First-principles data

At the r2SCAN meta-GGA level, AgNd₃SiS₇ in P6₃ (T = 300 K) shows a 50% thermal conductivity accumulation frequency at 100 nm grain size of 50 cm⁻¹ and a 90% thermal conductivity accumulation frequency at 100 nm grain size of 104 cm⁻¹.

According to r2SCAN meta-GGA, Ru2Ge3 in Pbcn (at 600 K) has a 50% thermal conductivity accumulation frequency at 100 nm grain size of 68 cm⁻¹ and a 90% thermal conductivity accumulation frequency at 100 nm grain size of 201 cm⁻¹.

At the r2SCAN+rVV10 level, ordered Ba₀.₅Sr₀.₅S in P4/nmm (T = 300 K) shows a 50% thermal conductivity accumulation frequency at 100 nm grain size of 66 cm⁻¹ and a 90% thermal conductivity accumulation frequency at 100 nm grain size of 124 cm⁻¹.

According to r2SCAN meta-GGA, Ga3AlN4 in P-43m (at 300 K) has a 50% thermal conductivity accumulation frequency at 100 nm grain size of 144 cm⁻¹ and a 90% thermal conductivity accumulation frequency at 100 nm grain size of 239 cm⁻¹.

At the r2SCAN meta-GGA level, half-Heusler CoHfSb (T = 300 K) shows a 50% thermal conductivity accumulation frequency at 100 nm grain size of 99 cm⁻¹ and a 90% thermal conductivity accumulation frequency at 100 nm grain size of 173 cm⁻¹.

According to r2SCAN+rVV10, KCeSiS4 in P21 (at 600 K) has a 50% thermal conductivity accumulation frequency at 100 nm grain size of 35 cm⁻¹ and a 90% thermal conductivity accumulation frequency at 100 nm grain size of 192 cm⁻¹.

According to r2SCAN+rVV10, PaPb₂K₃S₆ in C2/m (T = 300 K) has a 50% thermal conductivity accumulation frequency at 100 nm grain size of 38 cm⁻¹ and a 90% thermal conductivity accumulation frequency at 100 nm grain size of 167 cm⁻¹.

According to r2SCAN meta-GGA, Pb₃Li₁₄K₂O₁₄ in Immm (T = 300 K) has a 50% thermal conductivity accumulation frequency at 100 nm grain size of 55 cm⁻¹ and a 90% thermal conductivity accumulation frequency at 100 nm grain size of 309 cm⁻¹.

According to r2SCAN+U, WFeMn₂O₆ in P1 (T = 300 K) has a 50% thermal conductivity accumulation frequency at 100 nm grain size of 64 cm⁻¹ and a 90% thermal conductivity accumulation frequency at 100 nm grain size of 203 cm⁻¹.

According to r2SCAN+rVV10, Ba2ZnBiP in P21/m (at 300 K) has a 50% thermal conductivity accumulation frequency at 100 nm grain size of 40 cm⁻¹ and a 90% thermal conductivity accumulation frequency at 100 nm grain size of 96 cm⁻¹.

According to r2SCAN+rVV10, TaOF3 in Cmcm (at 300 K) has a 50% thermal conductivity accumulation frequency at 100 nm grain size of 87 cm⁻¹ and a 90% thermal conductivity accumulation frequency at 100 nm grain size of 304 cm⁻¹.

According to r2SCAN+rVV10, Mg4Te3S in Pmm2 (at 300 K) has a 50% thermal conductivity accumulation frequency at 100 nm grain size of 49 cm⁻¹ and a 90% thermal conductivity accumulation frequency at 100 nm grain size of 103 cm⁻¹.

According to r2SCAN meta-GGA, ZrLi₂TeO₆ in R3 (T = 600 K) has a 50% thermal conductivity accumulation frequency at 100 nm grain size of 97 cm⁻¹ and a 90% thermal conductivity accumulation frequency at 100 nm grain size of 299 cm⁻¹.

According to r2SCAN+U, SrFe(PO4)F2 in P21/c (at 300 K) has a 50% thermal conductivity accumulation frequency at 100 nm grain size of 98 cm⁻¹ and a 90% thermal conductivity accumulation frequency at 100 nm grain size of 400 cm⁻¹.

According to r2SCAN meta-GGA, Al₄ZnAs₄Se in R3m (T = 600 K) has a 50% thermal conductivity accumulation frequency at 100 nm grain size of 92 cm⁻¹ and a 90% thermal conductivity accumulation frequency at 100 nm grain size of 145 cm⁻¹.

At the r2SCAN meta-GGA level, MgCu₂SiS₄ in I4̄2m (T = 600 K) shows a 50% thermal conductivity accumulation frequency at 100 nm grain size of 51 cm⁻¹ and a 90% thermal conductivity accumulation frequency at 100 nm grain size of 153 cm⁻¹.

According to r2SCAN meta-GGA, BeMgSe₂ in Cm (T = 300 K) has a 50% thermal conductivity accumulation frequency at 100 nm grain size of 81 cm⁻¹ and a 90% thermal conductivity accumulation frequency at 100 nm grain size of 151 cm⁻¹.

According to r2SCAN meta-GGA, Ca2CuRh3O8 in Cm (at 300 K) has a 50% thermal conductivity accumulation frequency at 100 nm grain size of 78 cm⁻¹ and a 90% thermal conductivity accumulation frequency at 100 nm grain size of 220 cm⁻¹.

According to r2SCAN+U, V₃Ba₂O₉ in P2₁ (T = 300 K) has a 50% thermal conductivity accumulation frequency at 100 nm grain size of 57 cm⁻¹ and a 90% thermal conductivity accumulation frequency at 100 nm grain size of 403 cm⁻¹.

At the r2SCAN+U level, Ga₂Mn₃O₈ in C2/m (T = 600 K) shows a 50% thermal conductivity accumulation frequency at 100 nm grain size of 89 cm⁻¹ and a 90% thermal conductivity accumulation frequency at 100 nm grain size of 352 cm⁻¹.

At the r2SCAN+U level, CoNiMg₁₄O₁₆ in Pmmm (T = 300 K) shows a 50% thermal conductivity accumulation frequency at 100 nm grain size of 176 cm⁻¹ and a 90% thermal conductivity accumulation frequency at 100 nm grain size of 417 cm⁻¹.

At the r2SCAN meta-GGA level, RuBiTe in P2₁/c (T = 300 K) shows a 50% thermal conductivity accumulation frequency at 100 nm grain size of 61 cm⁻¹ and a 90% thermal conductivity accumulation frequency at 100 nm grain size of 125 cm⁻¹.

At the r2SCAN+rVV10 level, HoRbS₂ in R3̄m (T = 300 K) shows a 50% thermal conductivity accumulation frequency at 100 nm grain size of 65 cm⁻¹ and a 90% thermal conductivity accumulation frequency at 100 nm grain size of 118 cm⁻¹.

According to r2SCAN meta-GGA, La2ZnO4 in Pnma (at 600 K) has a 50% thermal conductivity accumulation frequency at 100 nm grain size of 50 cm⁻¹ and a 90% thermal conductivity accumulation frequency at 100 nm grain size of 167 cm⁻¹.

At the r2SCAN meta-GGA level, Cu₃K₃P₂ in R3̄m (T = 300 K) shows a 50% thermal conductivity accumulation frequency at 100 nm grain size of 44 cm⁻¹ and a 90% thermal conductivity accumulation frequency at 100 nm grain size of 119 cm⁻¹.

According to r2SCAN+rVV10, AlSbO3 in R-3 (at 600 K) has a 50% thermal conductivity accumulation frequency at 100 nm grain size of 80 cm⁻¹ and a 90% thermal conductivity accumulation frequency at 100 nm grain size of 329 cm⁻¹.

According to r2SCAN meta-GGA, PdY₂O₄ in Pbca (T = 300 K) has a 50% thermal conductivity accumulation frequency at 100 nm grain size of 95 cm⁻¹ and a 90% thermal conductivity accumulation frequency at 100 nm grain size of 274 cm⁻¹.

At the r2SCAN meta-GGA level, AgNa₂As in Cmcm (T = 300 K) shows a 50% thermal conductivity accumulation frequency at 100 nm grain size of 49 cm⁻¹ and a 90% thermal conductivity accumulation frequency at 100 nm grain size of 131 cm⁻¹.

At the r2SCAN meta-GGA level, SrCa4P8 in C2/m (at 300 K) shows a 50% thermal conductivity accumulation frequency at 100 nm grain size of 85 cm⁻¹ and a 90% thermal conductivity accumulation frequency at 100 nm grain size of 190 cm⁻¹.

According to r2SCAN+rVV10, BaS₂ in C2/c (T = 300 K) has a 50% thermal conductivity accumulation frequency at 100 nm grain size of 53 cm⁻¹ and a 90% thermal conductivity accumulation frequency at 100 nm grain size of 108 cm⁻¹.

According to r2SCAN+U, VMgSi₂O₆ in C2/c (T = 300 K) has a 50% thermal conductivity accumulation frequency at 100 nm grain size of 123 cm⁻¹ and a 90% thermal conductivity accumulation frequency at 100 nm grain size of 310 cm⁻¹.

According to r2SCAN+rVV10, WMo3Se2S6 in P-6m2 (at 300 K) has a 50% thermal conductivity accumulation frequency at 100 nm grain size of 113 cm⁻¹ and a 90% thermal conductivity accumulation frequency at 100 nm grain size of 169 cm⁻¹.